DFT results

We ran r²SCAN on CoS4Ti2 [C2/m] and found that its mass per unit volume is 4.12 g cm⁻³, its cohesive energy (E_coh) is 5.04 eV atom⁻¹ and its density of states at the Fermi level is 0.377 per eV per atom. We ran r²SCAN on LiNbO3-type ZnSnO3 [R3c] and found that its high-frequency dielectric constant ε_∞ (r2SCAN) is 4.32. When Mg2NiSc [Cmcm] is calculated with r²SCAN, the cell volume per atom is 18.9 Å³ per atom. When the H2S3Si2 (101) surface [P-42_1c] is calculated with r²SCAN+rVV10, the E_vac − E_VBM is 6.56 eV. When wolframite-type NbO4Sc [P2/c] is calculated with r²SCAN, the degree of elongation of the equilibrium particle shape is 1.22, the flatness of the equilibrium crystal shape is 1.2, the relative area of the most exposed facet family in the Wulff construction is 23 %, the ⟨γ⟩_Wulff is 1.155 J/m^2, the energy of formation of a 5 nm nanocrystal is -3.252 eV atom⁻¹ and the sphericity Ψ of the equilibrium particle shape is 0.93. When Au2Sb3 [R-3m] is calculated with r²SCAN+rVV10, the mass per unit volume is 10.54 g cm⁻³, the signed distance to the hull of all other phases (positive above) is 35 meV atom⁻¹, the cohesive energy (E_coh) is 3.22 eV atom⁻¹ and the density of states at the Fermi level is 0.50 per eV per atom. Measurements on Cu2SiTe4Zn (I-42m) find a band gap of 1.47 eV (stannite, 300 K, direct) and a density of 5.77 g/cm³ (stannite, 300 K, X-ray). We ran HSE06 on stannite-type Cu2SiTe4Zn and found that its calculated minimum direct band gap is 1.17 eV, its mass per unit volume is 5.64 g cm⁻³ and its signed distance to the hull of all other phases (positive above) is -7 meV atom⁻¹. We ran r²SCAN+U on the Gd2O9W2 (010) surface [P2_1/c] and found that its surface energy is 0.93 J/m^2. When Sc2GeN [P63/mmc] is calculated with r²SCAN, the mass per unit volume is 4.78 g cm⁻³, the signed distance to the hull of all other phases (positive above) is 100 meV atom⁻¹, the cohesive energy (E_coh) is 5.62 eV atom⁻¹ and the density of states at the Fermi level is 0.27 per eV per atom. We ran HSE06 on CaTe4Y2 [P2/m] and found that its cell volume per atom is 34.8 Å³ per atom. We ran HSE06 on LiCa3RuO6 [R-3c] and found that its calculated band gap E_g is 2.85 eV. We ran r²SCAN on GeS5Sc6 [C2/m] and found that its mass per unit volume is 3.81 g cm⁻³, its signed distance to the hull of all other phases (positive above) is 7 meV atom⁻¹, its cohesive energy (E_coh) is 5.49 eV atom⁻¹ and its density of states at the Fermi level is 0.43 per eV per atom.